formula	symmetry	observed	method	remark	result
neodymium oxycarbonate	Cmcm, no. 63	-	HSE06	4f levels left out	theoretical min. direct gap 5.54 eV
Al5LiSb4Te2	C2, no. 5	-	HSE06	-	theoretical min. direct gap 1.94 eV; theoretical band-gap energy (incl. SOC) 1.68 eV
arsenic trioxide	Cc, no. 9	As2O3 (monoclinic, P21/c): band gap 4.0 eV; As2O3 (phase not stated): band gap 4.0 eV	HSE06	-	theoretical min. direct gap 5.45 eV; theoretical band-gap energy (incl. SOC) 5.23 eV
Li7GaNb2O10	P-1	-	HSE06	-	theoretical min. direct gap 5.41 eV; theoretical band-gap energy (incl. SOC) 5.34 eV
CsAlTe2	C2/c	-	HSE06	-	theoretical min. direct gap 2.79 eV; theoretical band-gap energy (incl. SOC) 2.71 eV; ρ 4.27 g/cc; signed distance to the hull of all other phases (positive above) -93 meV per atom
ZnMg2Cs3As3	Pmmn, no. 59	-	HSE06+D3	-	theoretical min. direct gap 1.47 eV; theoretical band-gap energy (incl. SOC) 1.30 eV; ρ 4.92 g/cc; signed distance to the hull of all other phases (positive above) -1 meV per atom
Ag2Al2TeS3	C2	-	HSE06	-	theoretical min. direct gap 2.64 eV; theoretical band-gap energy (incl. SOC) 2.54 eV; ρ 4.35 g/cc; signed distance to the hull of all other phases (positive above) 40 meV per atom
W3PbCs2O12	P-3c1, no. 165	-	HSE06	-	theoretical min. direct gap 3.60 eV